- ZrSeTe, nanosheet, bilayer, 180° twist, Te above a hollow site: PBE+D3(BJ) (remark: doubtful) conduction band minimum below the vacuum level 5.20 eV
- BiSbSTe₂, nanosheet, bilayer, 0° twist, Te atop Sb: r2SCAN+D4 (remark: doubtful) conduction band minimum below the vacuum level 4.23 eV
- SnSSe, nanosheet: HSE03 (remark: doubtful) conduction band minimum below the vacuum level 4.96 eV
- WSeTe, sheet, two layers, turned 180°, Se over W: r2SCAN+rVV10 (remark: doubtful) conduction band minimum below the vacuum level 3.37 eV
- Bi2SeTe2, sheet, two layers, parallel, Te over Te: revPBE+D3(BJ) (remark: doubtful) conduction band minimum below the vacuum level 4.83 eV
- GaSe (gallium selenide), nanosheet: r²SCAN conduction band minimum below the vacuum level 3.57 eV
- ZnSnSe₂, nanosheet, two monolayers stacked with a 180° twist, selenium above selenium: PBE+D3(BJ) (remark: doubtful) conduction band minimum below the vacuum level 5.57 eV
- CoBr₂ (cobalt(II) bromide), nanosheet, parallel-stacked bilayer, Br on top of Br: vdW-DF2 conduction band minimum below the vacuum level 5.84 eV
- Bi₂PbTe₄, nanosheet, bilayer, 0° twist, Te atop Bi: DFT-LDA conduction band minimum below the vacuum level 4.68 eV
- Bi₂Se₃ (bismuth selenide), nanosheet, two monolayers stacked with a 180° twist, selenium above selenium: PBE+D4 conduction band minimum below the vacuum level 5.01 eV
- Sb₂SeTe₂, nanosheet, parallel-stacked bilayer, Te on top of Te: DFT-LDA (remark: doubtful) conduction band minimum below the vacuum level 4.96 eV
- HfSTe, sheet: DFT-LDA conduction band minimum below the vacuum level 5.48 eV